Sc2Rh5B2Sb (P4/mbm) | a learned potential, on slabs that it relaxed and DFT didn't | mean surface energy of the equilibrium shape, from slabs that a learned potential relaxed and DFT didn't 2.08 J/m² | share of the equilibrium shape on its main form of face, from slabs that a learned potential relaxed and DFT didn't 31 % | flatness of the equilibrium shape, from slabs that a learned potential relaxed and DFT didn't 1 | elongation of the equilibrium shape, from slabs that a learned potential relaxed and DFT didn't 1.01 | sphericity of the equilibrium shape, from slabs that a learned potential relaxed and DFT didn't 0.96
RhIr4CuIn2B2 (P4/mbm) | a learned potential, on slabs that it relaxed and DFT didn't | mean surface energy of the equilibrium shape, from slabs that a learned potential relaxed and DFT didn't 2.11 J/m² | share of the equilibrium shape on its main form of face, from slabs that a learned potential relaxed and DFT didn't 41 % | flatness of the equilibrium shape, from slabs that a learned potential relaxed and DFT didn't 1 | elongation of the equilibrium shape, from slabs that a learned potential relaxed and DFT didn't 1.1 | sphericity of the equilibrium shape, from slabs that a learned potential relaxed and DFT didn't 0.96
TmBiS3 (R-3) | a learned potential, on slabs that it relaxed and DFT didn't | mean surface energy of the equilibrium shape, from slabs that a learned potential relaxed and DFT didn't 0.50 J/m² | share of the equilibrium shape on its main form of face, from slabs that a learned potential relaxed and DFT didn't 53 % | flatness of the equilibrium shape, from slabs that a learned potential relaxed and DFT didn't 1.42 | elongation of the equilibrium shape, from slabs that a learned potential relaxed and DFT didn't 1 | sphericity of the equilibrium shape, from slabs that a learned potential relaxed and DFT didn't 0.88
Pr2Co2Si2I (P-4m2) | a learned potential, on slabs that it relaxed and DFT didn't | mean surface energy of the equilibrium shape, from slabs that a learned potential relaxed and DFT didn't 0.67 J/m² | share of the equilibrium shape on its main form of face, from slabs that a learned potential relaxed and DFT didn't 62 % | flatness of the equilibrium shape, from slabs that a learned potential relaxed and DFT didn't 3.69 | elongation of the equilibrium shape, from slabs that a learned potential relaxed and DFT didn't 1 | sphericity of the equilibrium shape, from slabs that a learned potential relaxed and DFT didn't 0.71